First-principles data

Formula & System & Theory & Remark & Bader charge on Al in the ground state [e] & q$_{Bader}$(Al) with the core hole (hole charge included) [e] \\
\hline
clean α-Al$_2$O$_3$(0001) surface & surface Al atom (bonded to 3 O, and to Cl of the adsorbate; 0.2 Å above the adsorbate-free surface's top heavy atom) beside intact adsorbed SiCl4, 0.73 nm⁻² coverage & r²SCAN on r²SCAN+rVV10 geometries & at best metastable, as a reacted form is lower & 2.46 & 2.88 \\